Simulation summary

crystal & space group & case & method & result \\
\hline
CoV$_4$Zr$_9$ & P6$_3$/mmc, No. 194 & - & DFT (PBE) & largest on-site spin moment 0.000 μ_B \\
ordered CsCuCl$_{1.5}$Br$_{1.5}$ & Cm, No. 8 & - & DFT (PBEsol) & largest on-site spin moment 0.421 μ_B \\
FeGeSi & Ima2, No. 46 & AFM, alternating (100) planes & DFT (PBEsol) & largest on-site spin moment 0.000 μ_B; energy difference E − E(FM start) 72.22 meV per Fe atom \\
NaAgFeO2 & Cmc21 & - & PBE+U & largest on-site spin moment 3.760 μ_B \\